First-principles data

At the r2SCAN+rVV10 level, C5H4N2O4Zn (P21/c) shows a shear modulus of 13.5 GPa, a tensile modulus of 35.8 GPa, a Poisson ratio of 0.32, a calculated density of 2.34 g/cm³, a bulk modulus (K) of 32.5 GPa and a universal elastic anisotropy index of 1.2. According to r2SCAN with spin–orbit coupling, monoclinic BiBaO₂F (P2₁/m, #11) has a spin-orbit-induced spin splitting in the valence band of 0.00 meV, a valence-band spin-splitting strength αv of 0.00 eV Å, a conduction-electron spin splitting of 0.00 meV and a linear spin-splitting coefficient of the conduction band of 0.00 eV Å. At the r2SCAN meta-GGA level, cubic GaCuNiMg (F4̄3m, #216) shows an average Bader volume per Mg atom of 5.1 Å³, an average Bader volume per Ni atom of 16.3 Å³, an average Bader volume per Cu atom of 15.5 Å³ and an average Bader volume per Ga atom of 15.5 Å³. At the r2SCAN+rVV10 level, monoclinic Bi₅Ga₂In₅ (C2/m, #12) shows a CIELAB lightness L* of 89, a CIELAB a* of 1, a color parameter b* of 3 and a chroma (C*ab) of 3. At the r2SCAN+U level, cubic PuMnRa₂O₆ (Fm3̄m, #225) shows a ΔEf of -2.9 eV/atom. At the r2SCAN meta-GGA level, monoclinic FeYSi₂ (P2₁/m, #11) shows an average Bader volume per Y atom of 14.9 Å³, an average Bader volume per Fe atom of 14.2 Å³ and an average Bader volume per Si atom of 17.9 Å³. According to r2SCAN+rVV10, monoclinic TbBr₂Cl (C2/m, #12) has an effective mass of electrons at an angle of 18° to the crystallographic a axis of 1.0 m_e, an electron effective mass along [010] of 1.5 m_e and a me* at 18° from the ab-plane normal of 1.7 m_e. At the r2SCAN+rVV10 level, monoclinic BiSc₄SbTe₂ (P2/m, #10) shows a shear modulus of 40.0 GPa, a tensile modulus of 100 GPa, a Poisson ratio of 0.25, a calculated density of 6.21 g/cm³, a bulk modulus (K) of 68.0 GPa and a universal elastic anisotropy index of 1.2.